| Crystal | Symmetry | System | Theory | Remark | Result |
|---|---|---|---|---|---|
| ordered In0.125Al0.875N | #8 | vanadium replacing Al, alloy with ordered site occupancy, 4b crystallographic site with 4 adjacent nitrogen atoms, 1.90 Å away on average | DD-RSH-CAM | this method missed its lab check | highest stable charge q 2 e; minimum stable charge state -1 e |
| a bilayer of WSSe (S-W-Se from the bottom) on WSSe (Se-W-S from the bottom) sliding from AbA BcB to AbA CaC stacking | - | at +2% biaxial strain, sites lettered from the bottom, anions in capitals | rev-vdW-DF2 | not checked against measurements | in-plane lattice parameter a constrained to the monolayer value with the stated strain applied 3.298 Å; change in the electrostatic potential jump, upper minus lower vacuum 157.0 mV; switchable vertical polarization in 2D (half the absolute difference in areal dipole density between the two states) 0.695 pC/m; monolayer (1L) 2D stiffness C11 117.9 N/m; monolayer (1L) 2D stiffness C12 23.3 N/m |
| the reaction chd* → cyclo[CH2CHCHCHCHCH]* + H* on Mo(110) precovered with 2.3 acac per nm² | - | 1.75 nm² cell, acac: acetylacetonate, chd: 1,3-cyclohexadiene | harmonic transition-state theory on optB88-vdW//rev-vdW-DF2 | the same calculation in rev-vdW-DF2 missed its lab check on clean surfaces' barriers; the layer has a lower arrangement that the search missed; any barrier to entering the layer is left out; may be too fast, as any rise to the separated fragments isn't counted | decadic logarithm of the reactive sticking coefficient at 300 °C in the absence of blocking by the layer 0.0 |
| alpha-quartz SiO2 | - | K interstitial paired with B replacing Si (K_i–B_Si), lowest formation energy configuration for each q | HSE06 | depends on the cell's size; not checked against measurements | pressure coefficient of ε(+1/0) − E_V -71 meV/GPa; d(E_C − E_T)/dp, +1/0 level 176 meV/GPa |
| clean (111) surface of iridium | - | N atom (in C2H6N; bonded to 2 C, and to Ir of the surface) of the adsorbed product of the step Ti(NMe2)3* → Ti(NMe2)2* + NMe2* (earlier: Ti(NMe2)4 dissociates at its bond to NMe2), θ = 0.98 nm⁻² | r2SCAN on r2SCAN+rVV10 geometries | the product may have lower forms | Q_Bader of N (ground state) -1.05 e; q_Bader(N) with the core hole (hole charge included) -1.12 e; ΔN_Bader of the adsorbate (core-hole state minus ground state, overestimates charge transfer) 0.80 |
| amorphous ternary oxide containing indium and gallium in a mole ratio of 1 to 5 | - | Ga atom (neighbours O at 1.84, 1.87 and 1.87 Å; H at 1.54 Å; nearest metal Ga at 3.13 Å; 1.54 Å from the defect) at an O vacancy holding two H (charge 0; as two H on metals; the missing O was bonded to 1 In and 2 Ga; nearest metals Ga at 2.0 Å, In at 2.0 Å, Ga at 2.4 Å, Ga at 3.0 Å and Ga at 3.2 Å) | LAK on r2SCAN geometries | such values missed their lab check; a learned potential made the glass | ⁷¹Ga NMR quadrupolar coupling parameter C_Q -24.3 MHz; η (EFG) 0.49 |
| Si vacancy with added 2 H near the interface of nitrided SiO2 on 4H-SiC(11-20) | - | distance 2.2 Å from interface 1 into 4H-SiC | TASK | one site in one model; a metastable level in HSE06; the passivant doesn't stay bonded at the defect; the defect moves or rebonds away from this site; includes a wider rearrangement of the stack; its rebonding leaves an atom further out short of a bond; its depth differs with its charge; the same calculation in HSE06 missed its lab check | Fermi level above the 4H-SiC VBM at which charge states +4 and +3 have equal formation energy 0.37 eV |
| RuCp2/Au(111) adsorption system with no coadsorbates | - | adsorbed as the whole molecule, 0.86 per square nanometre | r2SCAN+rVV10 | the real surface's reconstruction is left out | distortion energy of the surface on adsorption 0.01 eV; adsorbate deformation energy 0.00 eV; interaction energy of adsorbate and substrate frozen in their adsorbed geometries -0.83 eV; nonlocal dispersion contribution to the adsorption energy -0.54 eV |
| InAlP2 (P-4m2) with a substitutional Si concentration of 6.8×10²⁰/cm³ (6.25% of In lattice sites) | - | long-range-ordered alloy, regularly spaced neutral dopants, constrained to the pristine r2SCAN cell, no SO coupling | TASK on r2SCAN geometries | not checked against measurements; the band is ill-defined at some k-points; the sampled k-points may miss some valleys | Fermi level position above the CBM 0.141 eV |
| amorphous ternary oxide containing gallium and zinc in a mole ratio of 1 to 5 | - | O atom (neighbours Zn at 2.01 Å (which has 4 O), Zn at 2.01 Å (4 O), Zn at 2.02 Å (4 O), Zn at 2.06 Å (4 O)), undefected host, quenched structure no. 4 | HSE06 ΔSCF on r2SCAN geometries | not checked against measurements; a learned potential made the glass | O 1s core-level binding energy shift relative to the O average in the defect-free film 0.12 eV |
| amorphous ternary oxide containing indium and gallium in a mole ratio of 3 to 1 | - | In atom (bonded to 6 O at 2.08 to 2.60 Å), undefected host, quenched structure no. 5 | LAK on r2SCAN geometries | such values missed their lab check, which had only other elements; a learned potential made the glass | indium-115 quadrupolar coupling C_Q -216 MHz |
| V_O + N near the interface of o-HfO2(100) on amorphous SiO2 | - | orthorhombic HfO2 side, distance to interface 1 = 0.7 Å | HSE06 | one site in one model | net spin magnetic moment in charge state -1 0.00 Bohr magnetons; N–Hf bond length, the shortest bond of the N atom, in charge state -1 1.975 Å; IAO charge on the nitrogen atom (q = -1) -0.88 e |
| As2Se3 (amorphous) | - | for a set of 5 structural models, each with 105 atoms | PBE0-D3(BJ) on r2SCAN+rVV10 geometries | a learned potential made the glass | calculated Γ-point bandgap (median, with band-tail states) 2.58 eV |
| SiBrI adsorbed on Si-terminated ZrSi2(021) (c < a < b) | - | - | rev-vdW-DF2 | this method missed its lab check | ΔE_form (ref. HBr(g), SiH4(g), HI(g), H2(g)) -2.62 eV |
| RuAl(110)/Pca2_1-Hf0.5Zr0.5O2(001)/RuAl(110) heterostructure under short-circuit boundary conditions | - | 8 cation planes thick, ordered alloy, CsCl-type RuAl strained to fit the film, abrupt single-domain model, polarization counted from cubic fluorite, with 1/2 O removed and 1/2 F added for each outermost cation at its top interface, polarized away from the top interface, planes counted from the interface that the polarization points away from | r2SCAN+rVV10 | not checked against measurements | layer-resolved out-of-plane cation–anion polar shift (cation layer 2) 0.28 Å; layer-resolved out-of-plane cation–anion polar shift (cation layer 3) 0.30 Å; layer-resolved out-of-plane cation–anion polar shift (cation layer 4) 0.30 Å; layer-resolved out-of-plane cation–anion polar shift (cation layer 5) 0.30 Å; layer-resolved out-of-plane cation–anion polar shift (cation layer 6) 0.30 Å; layer-resolved out-of-plane cation–anion polar shift (cation layer 7) 0.31 Å |
| the gas-phase dissociative ionization e⁻ + Si(NMe2)3(OH) → Si(NMe2)2(OH) + NMe2⁺ (rearranged) + 2 e⁻ | - | - | B2GP-PLYP-D3(BJ)//ωB97X-D3(BJ) | not checked against measurements | thermochemical reaction threshold ΔE(0 K) 9.98 eV |
| F_O in amorphous In-Ga oxide (In:Ga = 1:1) | - | O site, d(Ga–O) = 1.84, 1.84 Å and d(In–O) = 2.18 Å in the defect-free cell | HSE06 | a learned potential made the glass; not checked against measurements; one site in one model; includes a lasting rearrangement of the glass | Fermi level, counted upwards from the conduction band minimum, at which the ion takes two electrons and parts into a neutral O vacancy and a distant ion (charge +1) 0.61 eV |
| rutile TiO2 | P42/mnm | Os on Ti's site, charge +3, spin 1/2, about D2h symmetry, nucleus: O with 3 Ti at 1.93 to 2.00 Å, 3.5 Å from the atom with the most spin, mean of 4 alike | HSE06 | the sign means little, as η is near 1 | oxygen-17 quadrupole coupling constant (QCC) 1.52 MHz; quadrupole asymmetry parameter 0.96 |
| Al0.25Ga0.75N capped with Si3N4 on its polar surfaces | - | N atom (bonded to 2 Al at 1.83 to 2.02 Å and 2 Ga at 1.90 Å; 4.6 Å from the defect's centre; 1.3 Å into the Al0.25Ga0.75N from the interface at the N face (000-1) of Al0.25Ga0.75N) at an N vacancy (charge 0; spin moment 1 μB; 5.8 Å into the Al0.25Ga0.75N from the interface at the N face (000-1) of Al0.25Ga0.75N) in a stack | PBEsol ΔSCF on HSE06 geometries | atoms' shifts narrowly missed their lab check; one small model of the interface; the mean of any spin-split line | change in the same atom's N 1s binding energy on introducing the defect 0.81 eV |
| monoclinic ZrO2, space group P21/c, with Mg on 6.25% and Ta on 12.5% of cation sites | - | relaxed lattice parameters and positions (zero stress), one Zr26Ta4Mg2O64 SQS, no configurational averaging | r2SCAN+rVV10 | not checked against measurements | E − E_Pca2_1 -45.4 meV per formula unit |
| t-phase ZrO2 (P42/nmc) with 12.5% Y (cation-site basis) and 3.12% compensating O vacancies (O-site basis) | - | coherent with the (001) plane of the polar phase at 0% biaxial strain, in its own most stable orientation, one SQS supercell (Zr28Y4O62) | r2SCAN+rVV10 | not checked against measurements; the tetragonal cell is distorted, and is tetragonal only on average | shortest axis of the pseudocubic unit cell 5.101 Å; median of the three pseudocubic lattice parameters 5.113 Å; longest pseudocubic lattice constant 5.283 Å |
| the reaction Al(CH3)2ClI* → Al(CH3)ClI* + CH3* on Al/Cu-terminated θ-CuAl2(101) | - | - | harmonic transition-state theory on optB88-vdW//rev-vdW-DF2 | the same calculation in rev-vdW-DF2 missed its lab check on barriers; an earlier saddle may be higher | log10 of the forward rate constant in s⁻¹ at 200 °C 5.2; log10 of the forward rate constant in s⁻¹ at 300 °C 6.5; log10 of the forward rate constant in s⁻¹ at 400 °C 7.4; log10 of the reverse reaction rate per site in s⁻¹ at unit coverages and 300 °C 3.6 |
| InGaZnO4 (amorphous, quench rate = 3 K/ps) | - | Ga atom (with a share of the trapped electrons; neighbours O at 1.90, 1.98 and 1.98 Å; nearest metal Zn at 2.42 Å; 1.75 Å from the defect) at an O vacancy with one H 2.2 Å away (charge -1; as H on metal; the missing O was bonded to 1 In, 1 Ga and 2 Zn; the metals nearest to the vacant site are Ga at 1.7 Å, Zn at 1.8 Å, Zn at 2.3 Å, In at 2.4 Å and Zn at 2.9 Å) | HSE06 on r2SCAN geometries | such values missed their lab check; a learned potential made the glass; metals trap two of the electrons, and in HSE06 such forms are almost never as stable as charge +1 | ⁷¹Ga NMR quadrupolar coupling parameter C_Q -34.2 MHz; η (EFG) 0.85 |
| GaAlAs2 (P-4m2) with a substitutional Si concentration of 6.8×10²⁰/cm³ (3.12% of As lattice sites) | - | long-range-ordered alloy, regularly spaced neutral dopants, constrained to the pristine r2SCAN cell, no SO coupling | r2SCAN | not checked against measurements | Fermi level position below the valence band maximum 0.173 eV; E_C − E_F 1.559 eV |
| Al2SiO5 (amorphous) | - | reaction Al-O + HBr → Al-Br + H-O of one molecule with one Al-O bond, for one representative 1.81 Å Al–O bond, attacked Al coordinated by 4 O, leaving O by 3 Al, at 110° and 115° to the breaking bond | PBE0-D3(BJ) on r2SCAN+rVV10 geometries | the same calculation in r2SCAN+rVV10 missed its lab check on reaction energies; a learned potential made the glass; other bonds change too; the search is unsure in glasses with a metal; the attacked bond doesn't fully break; the search may have missed a lower form | energy change on reaction, starting from the free gas and the gas-free glass (negative when favoured) 0.77 eV |
| germanium (100) surface (2×1) whose dimers each carry one hydrogen atom and one SH group, with all the groups on the same side of the row | - | F atom (in F5W; bonded to W; F-W 1.88 Å; one of 4 alike) of the adsorbed product of the step S-H* + WF6 → S-WF5* + HF, θ = 0.78 nm⁻² | r2SCAN on r2SCAN+rVV10 geometries | the product may have lower forms; less sure, as electrons probably drifted into a level that the hole pulls down | q_Bader(F) with the core hole (hole charge included) 0.01 e; ΔN_Bader of the adsorbate (core-hole state minus ground state, overestimates charge transfer) 0.36 |
| SiH3N(CH3)2 on the Co/Si-terminated CoSi(100) surface at an initial Si adatom coverage of 13.7 nm⁻² | - | surface cell area 1.17 nm² | rev-vdW-DF2 | this method missed its lab check on clean surfaces; an adsorbed state may be short-lived; it may split as it lands; it binds differently on the clean surface | E_ads − E_ads(clean surface), positive if weaker 1.08 eV |
| Ta(CH2)(ads) → Ta(ads) + CH2(ads) on ε-TaN(10-11), N termination | - | - | optB88-vdW//rev-vdW-DF2 | this method puts whole depositions too far uphill | reaction energy for separately adsorbed reactants and products 0.36 eV |
| atomic Ge incorporated interstitially in a-C:H ([H] = 36 at.%) | - | q = +1 e, Fermi level in mid-gap, arithmetic mean over the global-minimum sites of the cells | r2SCAN | not checked against measurements; the glass is a bond-switching model; charge or spin leaves the guest in some cells; the glass settled further in some cells | solution energy relative to bulk Ge 3.50 eV; solution energy relative to an isolated Ge atom -0.38 eV |
| HF2⁻/NH4⁺ attack on the Si–O bond of Si(NH2)2(OH)–OSiH3 (SiON cluster model) in water | - | associative reaction path, 1 M etchant as a preformed complex, 3 added explicit waters | ωB97M-V/SMD//B3LYP-D4 | this method missed its lab check; the change with temperature is unreliable; probably overstates the barrier, as another protonated group would leave first | ΔG‡ at 80 °C (maximum rise in G from the reactants or any prior minimum) 90.5 kJ mol⁻¹; lg(k/s⁻¹) per bond from Eyring theory at 80 °C and c(preassociated etchant) = 1 mol/L -0.5 |
| NH2 on Cp-precovered Rh(211) (1.7 Cp/nm²) | - | surface cell area 1.78 nm² | rev-vdW-DF2 | the search may have missed a lower arrangement of the layer | d(N_ads–Rh_surf), shortest 2.05 Å; internal N-H bond length of the adsorbate 1.02 Å |
| RuAl | #221 | Ti-O pair (Ti on Al's site and interstitial O), CsCl-structured host, 108-site supercell, separation 4.52 Å, disjoint first-neighbour shells, local environment of O: 2 Al, 1 Ru | PBEsol on rescaled r2SCAN geometries | not checked against measurements | binding energy (positive for attraction) 0.014 eV |